Calculated properties

* dissociation of SiI₃OC(CH₃)(CHC(CH₃)(O))* into acac* and SiI₃* on Si-terminated IrSi(011) (b < a < c setting), acac: acetylacetonate: harmonic transition-state theory on optB88-vdW//rev-vdW-DF2 (remark: the same calculation in rev-vdW-DF2 missed its lab check on barriers; a lower, chelated state may have been missed; only an estimate, as no saddle converged; further bonds break past the saddle) log10 of the forward rate constant in s⁻¹ (200 °C) 3.9, log10 of the forward rate constant in s⁻¹ (300 °C) 5.4, log10 of the forward rate constant in s⁻¹ (400 °C) 6.5
* HCHO(a) → HCO(a) + H(a) on the Si-terminated (101̄2) face of TaSi₂: harmonic transition-state theory on RPBE//rev-vdW-DF2 (remark: the surface itself rearranges) log10 of the forward rate constant in s⁻¹ (200 °C) 2.9, log10 of the forward rate constant in s⁻¹ (300 °C) 4.7, log10 of the forward rate constant in s⁻¹ (400 °C) 6.0, log10 of the backward rate constant in s⁻¹ (300 °C, per site at unit coverages) 7.8, log10 of the reaction probability per collision from the gas (300 °C) -3.7
* formation of CH₃* and an adsorbed nitrogen atom from CH₃N* on nitrogen/titanium-terminated TiN(100): harmonic transition-state theory on r2SCAN+rVV10//rev-vdW-DF2 (remark: the same calculation in rev-vdW-DF2 missed its lab check on barriers) log10 of the forward rate constant in s⁻¹ (200 °C) -17.1, log10 of the forward rate constant in s⁻¹ (300 °C) -12.0, log10 of the forward rate constant in s⁻¹ (400 °C) -8.4, log10 of the backward rate constant in s⁻¹ (300 °C, per site at unit coverages) -2.5
* the reaction Ni(iPr-dad)2* → Ni(iPr-dad)* + iPr-dad* on Ni-terminated δ-Ni2Si(100) (axes b < a < c), iPr-dad: 1,4-diisopropyl-1,4-diazabutadiene: harmonic transition-state theory on rev-vdW-DF2 (remark: this method missed its lab check on barriers) log10 of the forward rate constant in s⁻¹ (200 °C) 1.7, log10 of the forward rate constant in s⁻¹ (300 °C) 3.7, log10 of the forward rate constant in s⁻¹ (400 °C) 5.0, log10 of the backward rate constant in s⁻¹ (300 °C, per site at unit coverages) -17.1, log10 of the reaction probability per collision from the gas (300 °C) 0.0
* the reaction CH3CNC* → CH2CNC* + H* on Ru(0001): harmonic transition-state theory on RPBE//rev-vdW-DF2 log10 of the forward rate constant in s⁻¹ (200 °C) 8.9, log10 of the forward rate constant in s⁻¹ (300 °C) 9.5, log10 of the forward rate constant in s⁻¹ (400 °C) 10.0, log10 of the backward rate constant in s⁻¹ (300 °C, per site at unit coverages) 8.2
* the reaction SiH2Cl* → SiHCl* + H* on Co/Si-terminated CoSi(100): harmonic transition-state theory on r2SCAN+rVV10//rev-vdW-DF2 (remark: the same calculation in rev-vdW-DF2 missed its lab check on barriers; the slab's lower magnetic state isn't used) log10 of the forward rate constant in s⁻¹ (200 °C) 10.5, log10 of the forward rate constant in s⁻¹ (300 °C) 11.1, log10 of the forward rate constant in s⁻¹ (400 °C) 11.5
* elementary step Ta(HCl)NCl₃(ad) → TaNCl₃(ad) + HCl(ad) on ε-TaN(101̄1) terminated by N atoms: harmonic transition-state theory on rev-vdW-DF2 (remark: this method missed its lab check on barriers; the barrier may be far too high, as the path may not begin at the reactant's lowest pose; no saddle, as the path falls straight to the products; a reactant or product has no intact minimum; further bonds break past the saddle) log10 of the forward rate constant in s⁻¹ (200 °C) 6.4, log10 of the forward rate constant in s⁻¹ (300 °C) 7.6, log10 of the forward rate constant in s⁻¹ (400 °C) 8.4
* decomposition of adsorbed MoO(OH)Cl₂ to adsorbed MoOCl₂ and adsorbed OH on the Mo(110) surface: harmonic transition-state theory on r2SCAN+rVV10//rev-vdW-DF2 (remark: the same calculation in rev-vdW-DF2 missed its lab check on barriers; the saddle has no imaginary mode on a rigid slab; further bonds break past the saddle) log10 of the forward rate constant in s⁻¹ (200 °C) 7.0, log10 of the forward rate constant in s⁻¹ (300 °C) 8.0, log10 of the forward rate constant in s⁻¹ (400 °C) 8.8, log10 of the backward rate constant in s⁻¹ (300 °C, per site at unit coverages) 5.9
* surface step CCHCHCHC* + O* → CCHCHCC* + OH* on the (211) face of rhodium: harmonic transition-state theory on r2SCAN+rVV10//rev-vdW-DF2 (remark: the same calculation in rev-vdW-DF2 missed its lab check on barriers; the slab's lower magnetic state isn't used) log10 of the forward rate constant in s⁻¹ (200 °C, per site at unit coverages) -2.3, log10 of the forward rate constant in s⁻¹ (300 °C, per site at unit coverages) 0.4, log10 of the forward rate constant in s⁻¹ (400 °C, per site at unit coverages) 2.2, log10 of the backward rate constant in s⁻¹ (300 °C, per site at unit coverages) 1.2
* cyclo[CCCHCHCH](a) → CCHCHCHC(a) step on an IrAl(110) slab with mixed Al–Ir termination: harmonic transition-state theory on r2SCAN+rVV10//rev-vdW-DF2 (remark: the same calculation in rev-vdW-DF2 missed its lab check on barriers; the barrier may be too low, as DFT didn't follow the whole path) log10 of the forward rate constant in s⁻¹ (200 °C) 4.3, log10 of the forward rate constant in s⁻¹ (300 °C) 5.8, log10 of the forward rate constant in s⁻¹ (400 °C) 6.9, log10 of the backward rate constant in s⁻¹ (300 °C) 2.3
* CHCHCHC* decomposition to CHCHC* and CH* over the Si-terminated (210) facet of HfSi (lattice parameters ordered b < c < a): harmonic transition-state theory on rev-vdW-DF2 (remark: this method missed its lab check on barriers) log10 of the forward rate constant in s⁻¹ (200 °C) -0.2, log10 of the forward rate constant in s⁻¹ (300 °C) 2.1, log10 of the forward rate constant in s⁻¹ (400 °C) 3.7, log10 of the backward rate constant in s⁻¹ (300 °C, per site at unit coverages) 3.4
* Al(CH₃CH(CH₂)CH₃)2Cl* → Al(CH₃CH(CH₂)CH₃)2* + Cl* on the Al/Sc-terminated Al₃Sc(111) surface: harmonic transition-state theory on optB88-vdW//rev-vdW-DF2 (remark: the same calculation in rev-vdW-DF2 missed its lab check on barriers; no saddle, as the path falls straight to the products) log10 of the forward rate constant in s⁻¹ (200 °C) 10.3, log10 of the forward rate constant in s⁻¹ (300 °C) 10.6, log10 of the forward rate constant in s⁻¹ (400 °C) 10.9, log10 of the backward rate constant in s⁻¹ (300 °C, per site at unit coverages) 9.6, log10 of the reaction probability per collision from the gas (300 °C) 0.0
* reaction Ir(C2H4)(Cp)* → Ir(C2H4)* + (Cp)* on Ir(111): harmonic transition-state theory on optB88-vdW//rev-vdW-DF2 (remark: the same calculation in rev-vdW-DF2 missed its lab check on barriers; the barrier may be far too high, as the path may not begin at the reactant's lowest pose; DFT didn't follow the whole path) log10 of the forward rate constant in s⁻¹ (200 °C) 5.3, log10 of the forward rate constant in s⁻¹ (300 °C) 6.6, log10 of the forward rate constant in s⁻¹ (400 °C) 7.5, log10 of the backward rate constant in s⁻¹ (300 °C, per site at unit coverages) 2.8
* the reaction Si2H6* → SiH3SiH2* + H* on Si-terminated tetragonal MoSi2(112) precovered with 12.1 O per nm², 1.24 nm² cell: harmonic transition-state theory on r2SCAN+rVV10//rev-vdW-DF2 (remark: the same calculation in rev-vdW-DF2 missed its lab check on clean surfaces' barriers; the surface itself rearranges; the layer has a lower arrangement that the search missed; may include a further rebuilding of the surface) log10 of the forward rate constant in s⁻¹ (200 °C) 1.4, log10 of the forward rate constant in s⁻¹ (300 °C) 3.4, log10 of the forward rate constant in s⁻¹ (400 °C) 4.8, log10 of the backward rate constant in s⁻¹ (300 °C, per site at unit coverages) 0.9
* surface step CH₃C(O)CHC(CH₂)O* + O* → CH₂C(O)CHC(CH₂)O* + OH* on the (111) face of nickel: harmonic transition-state theory on r2SCAN+rVV10//rev-vdW-DF2 (remark: the same calculation in rev-vdW-DF2 missed its lab check on barriers; the barrier may be too low, as DFT didn't follow the whole path) log10 of the forward rate constant in s⁻¹ (200 °C, per site at unit coverages) 3.4, log10 of the forward rate constant in s⁻¹ (300 °C, per site at unit coverages) 5.0, log10 of the forward rate constant in s⁻¹ (400 °C, per site at unit coverages) 6.2, log10 of the backward rate constant in s⁻¹ (300 °C, per site at unit coverages) 5.4
* the reaction WOF4* → WOF3* + F* on W(110): harmonic transition-state theory on RPBE//rev-vdW-DF2 log10 of the forward rate constant in s⁻¹ (200 °C) 12.3, log10 of the forward rate constant in s⁻¹ (300 °C) 12.4, log10 of the forward rate constant in s⁻¹ (400 °C) 12.5, log10 of the backward rate constant in s⁻¹ (300 °C, per site at unit coverages) 5.2, log10 of the reaction probability per collision from the gas (300 °C) 0.0
* the reaction CH2CHCO* + O* → CHCHCO* + OH* on Co(0001): harmonic transition-state theory on RPBE//rev-vdW-DF2 log10 of the forward rate constant in s⁻¹ (200 °C, per site at unit coverages) 2.7, log10 of the forward rate constant in s⁻¹ (300 °C, per site at unit coverages) 4.5, log10 of the forward rate constant in s⁻¹ (400 °C, per site at unit coverages) 5.9, log10 of the backward rate constant in s⁻¹ (300 °C, per site at unit coverages) 5.5
* SiCl₃F(a) → SiCl₂F(a) + Cl(a) on the Si-terminated (110) face of Mo₃Si: harmonic transition-state theory on optB88-vdW//rev-vdW-DF2 (remark: the same calculation in rev-vdW-DF2 missed its lab check on barriers; DFT didn't follow the whole path) log10 of the forward rate constant in s⁻¹ (200 °C) 9.1, log10 of the forward rate constant in s⁻¹ (300 °C) 9.6, log10 of the forward rate constant in s⁻¹ (400 °C) 10.0, log10 of the backward rate constant in s⁻¹ (300 °C, per site at unit coverages) 0.8, log10 of the reaction probability per collision from the gas (300 °C) -2.3
* AlH₂(CH₃)(a) → AlH(CH₃)(a) + H(a) on the Al-terminated (110) face of Al₃Ti: harmonic transition-state theory on RPBE//rev-vdW-DF2 log10 of the forward rate constant in s⁻¹ (200 °C) 9.9, log10 of the forward rate constant in s⁻¹ (300 °C) 10.6, log10 of the forward rate constant in s⁻¹ (400 °C) 11.1, log10 of the backward rate constant in s⁻¹ (300 °C, per site at unit coverages) 11.1, log10 of the reaction probability per collision from the gas (300 °C) 0.0
* the reaction Mo(NH)F* → Mo(NH)* + F* on Mo/N-terminated β-Mo2N(001): harmonic transition-state theory on RPBE//rev-vdW-DF2 log10 of the forward rate constant in s⁻¹ (200 °C) -1.0, log10 of the forward rate constant in s⁻¹ (300 °C) 1.4, log10 of the forward rate constant in s⁻¹ (400 °C) 3.1
* the reaction NH3* + Cl* → NH2* + HCl* on Al/Co-terminated CoAl(110): harmonic transition-state theory on RPBE//rev-vdW-DF2 log10 of the forward rate constant in s⁻¹ (200 °C, per site at unit coverages) -4.9, log10 of the forward rate constant in s⁻¹ (300 °C, per site at unit coverages) -1.9, log10 of the forward rate constant in s⁻¹ (400 °C, per site at unit coverages) 0.3, log10 of the backward rate constant in s⁻¹ (300 °C, per site at unit coverages) 8.4
* reaction Ru(EtCp)2* → Ru(cyclo[C(CHCH3)CHCHCHCH])(EtCp)* + H* on Al-terminated RuAl(100): harmonic transition-state theory on RPBE//rev-vdW-DF2 (remark: the reactant is unbound in this method, so this means little) log10 of the forward rate constant in s⁻¹ (200 °C) -2.2, log10 of the forward rate constant in s⁻¹ (300 °C) 0.4, log10 of the forward rate constant in s⁻¹ (400 °C) 2.2
* the reaction Hf(N(CH3)2)(NH)* → Hf(N(CH3)2)N* + H* on Hf/N-terminated HfN(100): harmonic transition-state theory on RPBE//rev-vdW-DF2 (remark: the program warned about an electronic state; the barrier may be too low, as DFT didn't follow the whole path) log10 of the forward rate constant in s⁻¹ (200 °C) 1.0, log10 of the forward rate constant in s⁻¹ (300 °C) 3.1, log10 of the forward rate constant in s⁻¹ (400 °C) 4.5, log10 of the backward rate constant in s⁻¹ (300 °C, per site at unit coverages) 6.2
* loss of one H atom from adsorbed CH₃N(CH₂)CH₃ to the Al/Rh-terminated RhAl(110) surface, leaving CH₃N(CH₂)CH₂* and H*: harmonic transition-state theory on RPBE//rev-vdW-DF2 log10 of the forward rate constant in s⁻¹ (200 °C) 4.5, log10 of the forward rate constant in s⁻¹ (300 °C) 5.9, log10 of the forward rate constant in s⁻¹ (400 °C) 7.0, log10 of the backward rate constant in s⁻¹ (300 °C, per site at unit coverages) 6.2